- LaCu2Sb2 (Cmme), bismuth substituting for antimony (4-fold site), 1 out of 12: BEEF-vdW (remark: doubtful: it includes the strain energy of another functional's geometry) substitution energy 0.5 eV
- LaY2ScP4 (P2/m), tin substituting for phosphorus (next to 1 La, 2 Sc and 3 Y), 1 out of 16: mBEEF (remark: doubtful: it includes the strain energy of another functional's geometry) substitution energy 2.9 eV
- In7Sn5 (Pmm2), cadmium substituting for tin (next to 6 In and 6 Sn), 1 out of 15: PBEsol substitution energy 0.1 eV
- spinel MgV2O4 (Fd-3m), chromium substituting for magnesium, 1 out of 4: LDA (remark: not the ground state; doubtful: it includes the strain energy of another functional's geometry) substitution energy 3.5 eV
- orthorhombic ZnSiN2 (Pna2_1), indium substituting for silicon, 1 out of 8: r2SCAN-L (remark: doubtful: it includes the strain energy of another functional's geometry) substitution energy 5.6 eV
- Nb3Au (Pm-3n), scandium substituting for gold, 1 out of 8: HSE06 substitution energy 0.7 eV
- Rb2LiCdF6 (Fm-3m), K substituting for Li, 1 in 4: BEEF-vdW (remark: doubtful: it includes the strain energy of another functional's geometry) substitution energy 1.0 eV
- ordered Sn0.4375Si0.5625 (Cm), aluminum substituting for silicon (site 3 of 9), 1 out of 27: LDA (remark: doubtful: it includes the strain energy of another functional's geometry) substitution energy 0.4 eV
- IrPtSi4 (Fddd), antimony substituting for silicon, 1 out of 16: HSE06 substitution energy 1.3 eV
- Zn3Mo2O9 (P21/m), P substituting for O (site 5 of 7), 1 in 36: AM05 (remark: doubtful: it includes the strain energy of another functional's geometry) substitution energy 5.2 eV
- CsCl-type RhIn, silicon substituting for rhodium, 1 out of 16: HSE06 substitution energy 3.4 eV
- TiMo3S7Se (Pm), chlorine substituting for sulfur (site 6 of 7), 1 out of 28: HSE06+D3(BJ) (remark: doubtful: it includes the strain energy of another functional's geometry) substitution energy -0.8 eV
- L12 Pt3Ag (Pm-3m), rhenium substituting for platinum, 1 out of 24: LDA (remark: doubtful: it includes the strain energy of another functional's geometry) substitution energy 0.5 eV
- Ca2Ta2O7 (C2/m), zirconium substituting for tantalum, 1 out of 6: HSE06 substitution energy 2.3 eV
- VW2B2 (P4/mbm), tin substituting for vanadium, 1 out of 6: MACE-MPA-0 (machine-learned potential) substitution energy 3.6 eV
- La4Ti3O12 (R-3), tantalum substituting for titanium (site 2 of 2), 1 out of 6: r2SCAN+D3(BJ)-ATM substitution energy 1.5 eV